Simulation summary

formula	symmetry	case	functional	remark	result
hafnium oxide (HfO2)	-	O PKA, monoclinic baddeleyite, a < b < c, β = 99°, bonded to 3 Hf, 192-atom supercell at 0 K, recoil along [0.28 -0.91 -1], 45° from pointing at a bonded neighbour, impact parameter 0.3 Å to the O atom 2.5 Å ahead	r2SCAN molecular dynamics	the pseudopotentials are a few % off in the closest collision	largest single-atom E_kin excluding the struck atom, following a recoil of 39.1 eV 18.1 eV
gallium arsenide (GaAs)	F-43m	As PKA, 4-fold coordinated by Ga, 144 atoms in the cell, 0 K, knock-on direction ≈3° from [110] and 33° from an outward bond vector, As atom 4.0 Å ahead and 0.2 Å off that line	r2SCAN molecular dynamics	-	largest single-atom E_kin excluding the struck atom, following a recoil of 18.8 eV 4.8 eV
boron nitride (BN)	F-43m	B PKA, T = 0 K, N = 184 atoms, CN = 4 (N), PKA direction [-1 1 0.2], 43° off the PKA→N bond vector, impact parameter b = 0.3 Å to B 2.5 Å ahead	r2SCAN molecular dynamics	-	largest single-atom E_kin excluding the struck atom, following a recoil of 74 eV 20.5 eV; largest single-atom E_kin excluding the struck atom, following a recoil of 88.7 eV 26.4 eV; largest single-atom E_kin excluding the struck atom, following a recoil of 106 eV 32.9 eV; largest single-atom E_kin excluding the struck atom, following a recoil of 117 eV 36.7 eV; largest single-atom E_kin excluding the struck atom, following a recoil of 128 eV 42.0 eV
tungsten diselenide (WSe2)	-	Se PKA, 2H stacking, PKA with 3 bonded W, 150-atom cell, 0 K, lattice from r2SCAN+rVV10, launched along [0.8 -1 0.2 -0.14] (60° from a bonded neighbour), path 1.5 Å from the Se atom 3.0 Å in front	r2SCAN molecular dynamics	-	largest single-atom E_kin excluding the struck atom, following a recoil of 6.91 eV 1.3 eV; largest single-atom E_kin excluding the struck atom, following a recoil of 9.95 eV 1.3 eV; largest single-atom E_kin excluding the struck atom, following a recoil of 11.9 eV 1.5 eV; largest single-atom E_kin excluding the struck atom, following a recoil of 14.3 eV 1.4 eV; largest single-atom E_kin excluding the struck atom, following a recoil of 17.2 eV 1.8 eV
silicon nitride (Si3N4)	-	Si PKA, β-Si3N4 crystal structure, CN = 4 (N), 182-atom box at 0 K, knocked ca. 3° off [0001], 31° from a direct hit on a bonded neighbour, Si atom 2.9 Å downrange at a lateral offset of 0.1 Å	r2SCAN molecular dynamics	-	largest single-atom E_kin excluding the struck atom, following a recoil of 11.9 eV 2.9 eV; largest single-atom E_kin excluding the struck atom, following a recoil of 17.2 eV 4.2 eV; largest single-atom E_kin excluding the struck atom, following a recoil of 20.6 eV 4.9 eV; largest single-atom E_kin excluding the struck atom, following a recoil of 24.8 eV 5.9 eV; largest single-atom E_kin excluding the struck atom, following a recoil of 29.7 eV 6.9 eV; largest single-atom E_kin excluding the struck atom, following a recoil of 35.7 eV 8.2 eV
disilicon dinitride oxide (Si2N2O)	-	Si PKA, sinoite, axes c < b < a, struck atom with 3 N and 1 O bonds, 200-atom supercell at 0 K, kick tilted about 3° from [010], 31° from aiming at a bonded neighbour, straight-line impact parameter 0.9 Å relative to the N atom 1.5 Å ahead	r2SCAN molecular dynamics	-	largest single-atom E_kin excluding the struck atom, following a recoil of 11.9 eV 2.9 eV; largest single-atom E_kin excluding the struck atom, following a recoil of 17.2 eV 4.3 eV; largest single-atom E_kin excluding the struck atom, following a recoil of 20.6 eV 5.1 eV; largest single-atom E_kin excluding the struck atom, following a recoil of 24.8 eV 6.2 eV; largest single-atom E_kin excluding the struck atom, following a recoil of 29.7 eV 7.3 eV; largest single-atom E_kin excluding the struck atom, following a recoil of 35.7 eV 8.5 eV